DFT results

When Ca substituting for Er in ErPd2Si2 (I4/mmm) (1 in 5) is calculated with GGA-PBEsol, the density of electronic states g(E) within roughly 0.4 eV on either side of the Fermi level is 1.148 states/eV per atom, the spin polarisation of the electronic states near the Fermi level is -54.51 %, the total spin moment ms of the cell is 10.16 μ_B and the largest atomic spin magnetic moment is 2.571 μ_B. When tetragonal La2Pt3AgSi4 (P-4m2, no. 115) is calculated with rVV10, the density of electronic states g(E) within roughly 0.4 eV on either side of the Fermi level is 0.458 states/eV per atom. We ran r²SCAN on the neutral point defect V_Cl in cubic Fr2ScInCl6 (Fm-3m, no. 225) (30-atom supercell) and found that its total spin moment ms of the cell is 1.001 μ_B and its largest atomic spin magnetic moment is 0.237 μ_B. We ran PET-MAD-S 1.6 (machine-learned potential) on hexagonal Sr2ZnHg2Al (P-6m2, no. 187) and found that its stiffness matrix element C44 is 21.96 GPa, its maximum zone-centre vibrational frequency of the computational cell is 217.7 1/cm, its Poisson's ratio (Voigt–Reuss–Hill average) is 0.284, its polycrystalline P-wave velocity is 3.035 km s⁻¹, its polycrystalline shear wave velocity is 1.667 km s⁻¹ and its elastic Debye temperature θD is 184.3 K. We ran rev-vdW-DF2 on the tetragonal ZrW4Mo5 (101) surface (P4/mmm, no. 123) (t_film = 12.4 Å) and found that its work function φ is 3.9 eV. We ran PET-MAD-S 1.6 (machine-learned potential) on tetragonal MgAuZn2 (I4/mmm, no. 139) and found that its shear modulus (VRH average) is 22.76 GPa, its Hill-averaged Young's modulus is 62.38 GPa, its stiffness matrix element C11 is 113.9 GPa, its stiffness matrix element C12 is 83.43 GPa, its stiffness matrix element C13 is 64.83 GPa and its stiffness matrix element C33 is 85.98 GPa. We ran r²SCAN on the cubic VMnRuCo (110) surface (F-43m, no. 216) (t_film = 8.2 Å) (remark: doubtful) and found that its mean NN distance is 2.472 Å, its film thickness measured between the outermost atomic centers is 6.660 Å and its min. internuclear distance is 2.427 Å. We ran PBEsol+DMFT on the point defect Fe_Co in cubic TaIrCo4 (F-43m, no. 216) (substitution level 1/16) and found that its largest long-lived d-shell local moment in the paramagnetic state is 1.632 μ_B and its largest equal-time local magnetic moment of any d shell is 2.242 μ_B.